Calculated properties

CaMg3SiN4(110) surface (space group I41/a), outermost layer N, subsurface Ca, Ca and N; r2SCAN; occupied surface-state energy relative to the VBM: 0.65 eV; E_CBM − E_SS (lowest unoccupied surface state): 1.12 eV; isotropic part of the surface stress tensor (positive for tension): 0.4 N/m
CaSnO2S(100) surface (space group P4mm), outermost layer a half-occupied layer of SnOS, subsurface CaO; r2SCAN; occupied surface-state energy relative to the VBM: 0.52 eV; isotropic part of the surface stress tensor (positive for tension): 0.7 N/m
pseudowollastonite (CaSiO3) (space group C2/c), (112) surface, ending in O (out of SiO4) over Ca (out of CaSi), O, half a plane of Ca2Si2O4, O, O, Si (out of CaSi), CaO2, SiO3 (out of SiO4) and Ca2SiO2; r2SCAN; occupied surface-state energy relative to the VBM: 1.26 eV; isotropic part of the surface stress tensor (positive for tension): 0.3 N/m
C21H13CdNO4 (space group P-1), (100) surface, ending in H (out of C2H) over 2 C (out of C2H) and C2OH; r2SCAN+rVV10; occupied surface-state energy relative to the VBM: 0.14 eV; E_CBM − E_SS (lowest unoccupied surface state): 0.78 eV; isotropic part of the surface stress tensor (positive for tension): 0.2 N/m
glaserite-type Cs3NaMo2O8(0001) surface, outermost layer a half-occupied layer of Na, subsurface Cs; r2SCAN; occupied surface-state energy relative to the VBM: 0.14 eV; isotropic part of the surface stress tensor (positive for tension): -0.6 N/m
strontium sulfide SrS3 (space group P-421m), (101) surface, outermost layer S, subsurface Sr; r2SCAN; occupied surface-state energy relative to the VBM: 0.15 eV; isotropic part of the surface stress tensor (positive for tension): 0.5 N/m
barium cerium zinc sulfide BaCe2ZnS5 (space group I4/mcm), (101) surface, outermost layer a half-occupied layer of S, subsurface S and Ce; r2SCAN; occupied surface-state energy relative to the VBM: 0.37 eV; isotropic part of the surface stress tensor (positive for tension): 0.0 N/m
InAlN2 (space group Pmc21), (110) surface, ending in InAlN2 over InAlN2; r2SCAN; occupied surface-state energy relative to the VBM: 0.20 eV; E_CBM − E_SS (lowest unoccupied surface state): 0.24 eV; isotropic part of the surface stress tensor (positive for tension): -1.2 N/m
Hg2GeO4(111) surface (space group Fddd), outermost layer Hg, subsurface O; r2SCAN; occupied surface-state energy relative to the VBM: 0.15 eV; isotropic part of the surface stress tensor (positive for tension): -0.4 N/m
La2PtO2 (space group I4/mmm), (103) surface, ending in O over La; r2SCAN; occupied surface-state energy relative to the VBM: 0.30 eV; isotropic part of the surface stress tensor (positive for tension): 1.4 N/m
calcium aluminum antimonide Ca3AlSb3 (space group Pnma), (101) surface, outermost layer a half-occupied layer of Ca2Sb2, subsurface Ca; r2SCAN+rVV10; occupied surface-state energy relative to the VBM: 0.11 eV; isotropic part of the surface stress tensor (positive for tension): 0.2 N/m
bismuth indium telluride BiIn2Te4 (space group P4/nnc), (110) surface, outermost layer a half-occupied layer of Bi, subsurface Te; r2SCAN+rVV10; occupied surface-state energy relative to the VBM: 0.14 eV; isotropic part of the surface stress tensor (positive for tension): 0.0 N/m